Calculated properties

surface of monoclinic P21/c HfO2 cut parallel to the (110) plane, with water at a chemical potential of -1.0 eV from a free molecule's energy at 0 K, lowest termination found; r2SCAN+rVV10 (remark: this method missed its lab check); surface energy 0.99 J/m²